{"formula": "CsRbHgTe", "sg": "F-43m", "case": "neutral Te-on-Hg antisite, 32-atom cell", "xc": "r2SCAN+D4", "net spin moment of the cell [μB]": 2, "largest spin moment on one atom [μB]": 0.794}
{"formula": "Sr5InGe2", "sg": "Fmmm", "case": "Pb substituting for In, 1 in 4", "xc": "r2SCAN+rVV10", "substitution energy [eV]": -0.9}
{"formula": "Co1 Ga2(010) slab", "sg": "Cmcm", "case": "slab thickness = 12.6 Å", "xc": "GGA-PBEsol", "density of states within about 0.2 eV of the Fermi level [states/eV per atom]": 0.448}
{"formula": "Y5PdCu4", "sg": "P4/mmm", "case": "(110) surface, 4.9 Å film", "xc": "PET-OMAD-S (machine-learned potential)", "surface energy [J/m²]": 0.9}
{"formula": "Cd1 I4 V1", "case": "sheet", "xc": "HSE06 hybrid DFT", "electron affinity [eV]": 3.9}
{"formula": "Pt3Ag", "sg": "C2/m", "case": "neutral Ag-on-Pt antisite (next to 3 Ag and 9 Pt), 36-atom cell, Ag-rich", "xc": "GGA-PBEsol", "remark": "doubtful: it relaxed to a cell whose proportions differ from the given one's by over 8%", "formation energy [eV]": 0.2}
{"formula": "Hf3 N6 Ta1 Zr2", "sg": "P3m1", "case": "O(N) center (site 5 of 6), on 1 of 24 sublattice sites", "xc": "GGA-PBEsol", "substitution energy [eV]": -0.8}
{"formula": "MnGa4", "sg": "R-3m", "case": "Ta substituting for Mn, 1 in 6", "xc": "vdW-DF-C09", "density of states within about 0.4 eV of the Fermi level [states/eV per atom]": 0.361, "spin polarisation near the Fermi level [%]": 6.45, "net spin moment of the cell [μB]": 0.697, "largest spin moment on one atom [μB]": 0.762}
{"formula": "Ag1 Bi2 Ni1(10-10) slab", "sg": "P-3m1", "case": "slab thickness = 11.1 Å", "xc": "GGA-PBEsol", "theoretical band gap [eV]": 0.0}
{"formula": "La2 P1 Sb2 Sc2(100) slab", "sg": "I4/mmm", "case": "slab thickness = 9.6 Å", "xc": "HSE06 hybrid DFT", "remark": "doubtful: it includes the strain energy of another functional's geometry", "surface energy [J/m²]": 0.8}
{"formula": "Ca1 Sc2 Se4 Y1", "sg": "P2/m", "case": "neutral Y(i) center, vs. pure elements, 32 atoms/cell", "xc": "r2SCAN meta-GGA", "remark": "doubtful: the cell, or its vacuum, may be too small for this result", "formation energy [eV]": 4.2}
{"formula": "As1 Cu1 Se1", "sg": "Pnma", "xc": "GGA-PBEsol", "theoretical band gap [eV]": 0.0}
{"formula": "Hf2 Mn2 S8 Zr1", "sg": "C2", "xc": "PET-OMat-S (machine-learned potential)", "shear modulus (Hill average) [GPa]": 23.50, "Young's modulus (Hill average) [GPa]": 61.74, "highest zone-centre vibration of the computed cell [cm⁻¹]": 356.2, "energy of mixing from Mn2Zr3S8 and Mn2Hf3S8 in the C2/m structure [meV/atom]": -0.686, "Poisson's ratio (Hill average)": 0.314, "longitudinal speed of sound in a polycrystal [km/s]": 4.237}
{"formula": "Sn4Si3Ge5", "sg": "Cm", "xc": "GGA-PBEsol", "density of states within about 0.4 eV of the Fermi level [states/eV per atom]": 0.132, "shear modulus (Hill average) [GPa]": 36.49, "Young's modulus (Hill average) [GPa]": 91.31, "Poisson's ratio (Hill average)": 0.251, "Vickers hardness (empirical estimate) [GPa]": 5.510}
{"formula": "D022 niobium trialuminide", "case": "Ta(Al) center (site 2 of 2), on 1 of 27 sublattice sites", "xc": "DFT-LDA", "density of states within about 0.4 eV of the Fermi level [states/eV per atom]": 0.295}
{"formula": "Al1 Ba1 F1 Si1(100) slab", "sg": "P4/nmm", "case": "slab thickness = 16.8 Å", "xc": "DFT-LDA", "theoretical band gap [eV]": 0.0}
{"formula": "Al6 Pd5", "sg": "C2/m", "xc": "GGA-PBEsol", "remark": "doubtful: it relaxed to a cell whose proportions differ from the given one's by over 8%", "bulk modulus [GPa]": 151}
{"formula": "Fe2 Ir3 Zn1(110) slab", "sg": "P4/mmm", "case": "slab thickness = 3.8 Å", "xc": "HSE06 hybrid DFT", "remark": "doubtful: it includes the strain energy of another functional's geometry", "surface energy [J/m²]": 2.5}
{"formula": "Ag4 Au1 Ba5(110) slab", "sg": "P4/mmm", "case": "slab thickness = 5.6 Å", "xc": "r2SCAN meta-GGA", "surface energy [J/m²]": 0.4}
{"formula": "lead chromate", "sg": "I41/a", "xc": "r2SCAN meta-GGA", "formation energy [eV per atom]": -1.7, "experiment": "PbCrO4 (P21/c): formation enthalpy = -930.9 kJ/mol (298.15 K)"}
{"formula": "In3 Sc4 Se8 Tl1", "sg": "R-3m", "xc": "r2SCANh+SOC", "volume [Å³ per atom]": 26}
{"formula": "P1 Pd2", "sg": "Fm-3m", "xc": "GGA-PBEsol", "elastic constant C44 [GPa]": 47.08, "Poisson's ratio (Hill average)": 0.396, "longitudinal speed of sound in a polycrystal [km/s]": 5.135, "transverse speed of sound in a polycrystal [km/s]": 2.131, "elastic Debye temperature [K]": 291.1}
{"formula": "filled β-Mn-type Mo3Ni2N", "case": "S(N) center, on 1 of 4 sublattice sites", "xc": "r2SCAN+rVV10", "substitution energy [eV]": 2.8}
{"formula": "ordered Sn0.375Ge0.625", "sg": "P-43m", "xc": "DFT-LDA", "density of states within about 0.4 eV of the Fermi level [states/eV per atom]": 0.063}
{"formula": "Br1 Cs2 I3 Sn1", "sg": "Immm", "xc": "PET-OMat-S (machine-learned potential)", "formation energy [eV per atom]": -1.3}
{"formula": "Hg3Zn4Te7", "sg": "P1", "case": "B incorporated on the Zn sublattice (site 2 of 4), on 1 of 8 sublattice sites", "xc": "GGA-PBEsol", "remark": "doubtful", "substitution energy [eV]": 3.0}
{"formula": "Mg1 Ni4 Sb1", "sg": "F-43m", "case": "Zn(Mg) center, on 1 of 4 sublattice sites", "xc": "r2SCAN meta-GGA", "density of states within about 0.4 eV of the Fermi level [states/eV per atom]": 0.928}
{"formula": "MgGa2Te4", "sg": "R-3m", "case": "sheet, 1 layer", "xc": "HSE06+D3", "theoretical smallest direct gap [eV]": 0.917}
{"formula": "indium antimonide", "case": "Ta(In) center, on 1 of 16 sublattice sites", "xc": "optB88-vdW", "remark": "doubtful: the moment doesn't fit the electron count, so bands are partly filled on this k-mesh", "theoretical gap between filled and empty levels [eV]": 0.000}
{"formula": "Ag2 Au3 Sr1", "sg": "P6/mmm", "case": "neutral V(Sr) center, cell size N_atoms = 36", "xc": "SOGGA", "remark": "doubtful", "density of states within about 0.4 eV of the Fermi level [states/eV per atom]": 0.325}
{"formula": "Co1 Ni4 Pd4", "sg": "I4/mmm", "xc": "HSE06 hybrid DFT", "density of states within about 0.4 eV of the Fermi level [states/eV per atom]": 0.337, "spin polarisation near the Fermi level [%]": -33.95, "largest spin moment on one atom [μB]": 2.446}
{"formula": "As1 B1 Ba2 Pd6", "sg": "R-3m", "case": "P(B) center, on 1 of 4 sublattice sites", "xc": "r2SCAN meta-GGA", "density of states within about 0.4 eV of the Fermi level [states/eV per atom]": 0.485}